Compound, Space group, Method, Result
Ca₃Ag₇Al₂, "R3̄m, #166", r²SCAN, plasma frequency 4.27 eV; rms Fermi velocity 6.07 ×10⁵ m/s; resistivity times mean free path 18.0 ×10⁻¹⁶ Ω m²; lowest plasma frequency 3.93 eV; highest plasma frequency 4.87 eV; resistivity times mean free path along best axis 14.5 ×10⁻¹⁶ Ω m²
LaEuTe₄, "P4mm, #99", r2SCAN+rVV10, resistivity times mean free path along worst axis 233 ×10⁻¹⁶ Ω m²; spin polarisation of current -35 %